Task: estimate the PBEsol result for CdZn3Se2Te2 (Cm, no. 8) (under biaxial strain of +3.6% in the (001) plane).
Answer: strain energy 15.36 meV atom⁻¹ and mean in-plane stress σ∥ (positive = tensile) 2.505 GPa

Q: What does LDA give for MgZnTe2 (P-4m2) (-2.4% uniaxial strain along [001])?
A: The strain energy is 1.681 meV atom⁻¹ and the uniaxial normal stress (compression negative) is -0.720 GPa.

Task: estimate the PET-OMAD-S+D3(BJ) (machine-learned potential) result for GaBNAs (P-6m2) (-3% biaxial strain in the (0001) plane) (remark: doubtful: it relaxed to a cell whose proportions differ from the given one's by over 8%).
Answer: strain energy 49.68 meV atom⁻¹ and mean in-plane stress σ∥ (positive = tensile) -19.05 GPa

Q: What does PBEsol+U give for titanium dioxide-II (-1.2% strain applied along the [010] axis)?
A: The strain energy is 1.081 meV atom⁻¹ and the uniaxial normal stress (compression negative) is -2.692 GPa.

Q: What does WC give for Ba2InO3F (P4/nmm, no. 129) (under biaxial strain of -1% in the (001) plane)?
A: The strain energy is 1.711 meV atom⁻¹ and the mean in-plane stress σ∥ (positive = tensile) is -1.738 GPa.

Q: What does SevenNet-l3i5 (machine-learned potential) give for Cs3H2F (Immm) (+0.75% biaxial strain in the (001) plane)?
A: The strain energy is 0.138 meV atom⁻¹ and the mean in-plane stress σ∥ (positive = tensile) is 0.087 GPa.

Task: estimate the PBEsol result for Cs2SiS3 (C2/m, no. 12) (-1.5% strain applied along the [010] axis).
Answer: strain energy 0.777 meV atom⁻¹ and uniaxial normal stress (compression negative) -0.526 GPa

Task: estimate the SevenNet-0 (machine-learned potential) result for Hf5ZrO6 (P-6, no. 174) (applied [1-100]–[0001] shear of +3%).
Answer: strain energy 3.217 meV atom⁻¹ and τ 2.711 GPa

Q: What does MACE-MPA-0 (machine-learned potential) give for tetragonal zircon bismuth vanadate (under biaxial strain of -1.6% in the (001) plane)?
A: The strain energy is 4.303 meV atom⁻¹ and the mean in-plane stress σ∥ (positive = tensile) is -3.044 GPa.

Task: estimate the HSE06 result for RuPtO4 (Cmmm, no. 65) (under biaxial strain of +1.2% in the (001) plane).
Answer: strain energy 4.228 meV atom⁻¹ and mean in-plane stress σ∥ (positive = tensile) 5.345 GPa

Task: estimate the LDA result for HgZn4Te5 (I-4m2, no. 119) (applied [100]–[001] shear of +3.6%).
Answer: strain energy 3.584 meV atom⁻¹ and τ 1.119 GPa

Task: estimate the r²SCAN+D3(BJ)-ATM result for AlGa2NAs2 (Imm2) (+1.5% uniaxial strain along [100]).
Answer: strain energy 2.132 meV atom⁻¹ and uniaxial normal stress (compression negative) 2.529 GPa

Q: What does LDA give for MgZnO2 (R3m) (+2% biaxial strain in the (0001) plane)?
A: The strain energy is 6.810 meV atom⁻¹ and the mean in-plane stress σ∥ (positive = tensile) is 5.278 GPa.

Task: estimate the PET-OMat-S (machine-learned potential) result for OsGa3 (P42/mnm, no. 136) (under biaxial strain of +2.4% in the (001) plane).
Answer: strain energy 11.88 meV atom⁻¹ and mean in-plane stress σ∥ (positive = tensile) 4.226 GPa

Q: What does r2SCAN give for Na2PdC2 (P-3m1, no. 164) (-1.2% strain applied along the [0001] axis)?
A: The strain energy is 2.866 meV atom⁻¹ and the uniaxial normal stress (compression negative) is -4.509 GPa.

Task: estimate the mBEEF result for zinc cyanamide (ZnCN2) (R-3m, no. 166) (under biaxial strain of -0.8% in the (11-20) plane).
Answer: strain energy 0.946 meV atom⁻¹ and mean in-plane stress σ∥ (positive = tensile) -1.695 GPa